molybdenum(110) on top of lanthanum oxyorthosilicate (100) (X1 oxyorthosilicate type)
functional: r²SCAN+rVV10 with HSE06 band edges
electron barrier: 2.19 eV

monoclinic Ta₂Se₃(101̄)/cubic calcium oxide (100)
functional: r²SCAN+rVV10 with HSE06 band edges
remark: this method failed a lab check: a barrier's change between two metals on one substrate
electron barrier: 3.98 eV
hole barrier: 1.33 eV

cubic barium stannate (100) on top of 2H-AgAlO₂(101̄0), coincidence cell 2
functional: r²SCAN+rVV10
work of separation: 1.05 J/m²
shortest distance across: 1.98 Å
interface dipole: -0.482 eV

cubic strontium titanate (110) on top of tetragonal copper gallium diselenide (110)
functional: r²SCAN+rVV10
work of separation: 1.06 J/m²
shortest distance across: 1.89 Å
interface dipole: -1.21 eV

fcc rhodium(100) on top of cubic barium oxide (100)
functional: r²SCAN+rVV10
shortest distance across: 2.22 Å
interface dipole: 3.53 eV

iridium/a-Al₂O₃ gate stack
functional: r2SCAN
remark: a learned potential made the glass
work function of the parted electrode: 5.19 eV
unrelaxed work of separation: 1.41 J/m²

YGaO3/PbTiO3 on CaTiO3(001)
functional: a dielectric-dependent hybrid with spin–orbit coupling
hole barrier from the first layer into the second: -1.78 eV
computed first layer's gap: 6.42 eV
computed second layer's gap: 2.16 eV

interface between magnesium and silicon(100)
functional: r²SCAN with HSE06 band edges
electron barrier: 0.236 eV
hole barrier: 0.883 eV
experiment: Mg on Si: Schottky barrier for electrons = 0.6 eV (300 K, n-type, highest reported value), Schottky barrier for holes = 0.56 eV (single crystal, (111) face, p-type, C-V)

cubic cobalt(II) oxide (100) on top of rock-salt magnesium oxide (100)
functional: r²SCAN+rVV10
work of separation: 2.41 J/m²
shortest distance across: 2.08 Å
interface dipole: 0.777 eV

tetragonal manganese(II) fluoride (100)/rhombohedral ferric oxide (101̄1) heterointerface
functional: r²SCAN+rVV10 with HSE06 band edges
valence offset (film less substrate): 0.0150 eV
conduction offset (film less substrate): 1.39 eV

α-Cr₂O₃(0001) on top of silica(101) (P4₁2₁2)
functional: r²SCAN+rVV10
shortest distance across: 1.61 Å

Im-3m Cs(110) on P63mc AlN(11-20)
functional: r²SCAN+rVV10
remark: this method failed a lab check: work of separation
work of separation: 0.402 J/m²

cubic ScPt(110) on top of tetragonal copper dialuminide (110)
functional: r²SCAN+rVV10
work of separation: 2.62 J/m²
shortest distance across: 2.46 Å
contact potential: -0.814 eV

spinel zinc chromite (110) on top of tetragonal barium titanate (110), coincidence cell 3
functional: r²SCAN+rVV10
work of separation: 2.93 J/m²
shortest distance across: 1.92 Å
interface dipole: 1.28 eV

tetragonal magnesium fluoride (100)/cubic zirconia(111) heterointerface
functional: r²SCAN+rVV10 with HSE06 band edges
valence offset (film less substrate): -3.20 eV
conduction offset (film less substrate): 1.43 eV

cubic sodium chloride (110)/monoclinic AlGa₃N₄(010) [wurtzite (11-20)] heterointerface
functional: r²SCAN+rVV10 with HSE06 band edges
valence offset (film less substrate): -2.74 eV
conduction offset (film less substrate): 0.211 eV